Calculated properties

[PET-OMat-S (machine-learned potential)] ordered Ge1.5Si3.5C in Cm: Hill-averaged shear modulus GH = 64.87 GPa, E_Hill = 159.1 GPa, VRH Poisson's ratio = 0.226, theoretical Vickers hardness (Hv, empirical model) = 9.795 GPa, polycrystalline longitudinal sound velocity = 7.226 km s⁻¹, transverse sound velocity vt of the polycrystalline aggregate = 4.297 km s⁻¹